{"formula": "amorphous Si3N4 with 4.3 NH2 and 4.3 NH per nm²", "case": "reaction N-H* + HfCp(NMe2)3 → N-Hf(C5H5)(NMe2)2* + HNMe2 (HfCp(NMe2)3 = (cyclopentadienyl)tris(dimethylamido)hafnium) at a full inhibitor layer of butanal (bound by butanal → C4H8O*; 0.9 per nm²), 1.16 nm² cell", "xc": "rev-vdW-DF2//r²SCAN+rVV10", "remark": "not checked against measurements; its edge-sharing tetrahedra may be unusually reactive; one patch of a glass that a learned potential made; the slab has a lower form", "ETS relative to the separated reactants [eV]": -0.21, "ETS − EIS, with the adsorbed state as initial state (IS) [eV]": 0.78, "shift of the transition-state energy by the inhibitor, inhibited less uninhibited surface, each at its best site [eV]": 0.10, "E(adsorbed products) − E(separated reactants) [eV]": -0.68, "E(separated products) − E(separated reactants) [eV]": -0.58}
{"formula": "amorphous SiO₂ film surface with an areal OH density of 4.1/nm²", "case": "reaction O-H* + Ru(EtCp)2 → O-Ru(EtCp)* + EtCpH (Ru(EtCp)2 = bis(ethylcyclopentadienyl)ruthenium) at a full inhibitor layer of (diethylamino)trimethylsilane (bound by SiMe3(NEt2) + H* → SiC3H9* + C4H11N; 2.8 per nm²), simulation cell cross-section 1.45 nm²", "xc": "optB88-vdW//r²SCAN+rVV10", "remark": "not checked against measurements; from a constrained structure, not a true saddle; one patch of a glass that a learned potential made; the slab has a lower form", "ETS relative to the separated reactants [eV]": 4.59, "ETS − EIS, with the adsorbed state as initial state (IS) [eV]": 5.45}